{"compound": "In3Pt2", "space_group": "C2/m", "method": "HSEsol", "calculated bandgap [eV]": 0.00}
{"compound": "Au2In3", "space_group": "P-3m1", "method": "MACE-MPA-0 (machine-learned potential)", "lowest optical phonon frequency at Γ (imaginary shown as negative) [cm⁻¹]": 30.98}